Computed values

crystal  system  theory  remark  total spin moment in charge state +1 [μB]  d(C–O), shortest bond of the C atom, q = +1 [angstrom]  IAO partial charge on C (charge state +1) [e]  Hirshfeld spin population of the most spin-polarized atom, C, charge state +1 [μB]
C in place of Si close to the boundary between the SiO2 film and the 4H-SiC(11-20) substrate  a-SiO2 side, 2.0 Å from interface 2, local coordination 1 C + 3 O  HSE06  one site in one model  1  1.280  0.81  0.59